Simulation summary

1. Pd5Cu2Bi [I4/mmm]: r2SCAN nearest neighbours (Pd–Cu) 2.58 Å, nearest neighbours (Pd–Bi) 2.88 Å, nearest neighbours (Pd–Pd) 2.88 Å
2. Cs2Au2Se3 [C2/c]: r2SCAN+rVV10 nearest neighbours (Au–Se) 2.42 Å, nearest neighbours (Cs–Se) 3.61 Å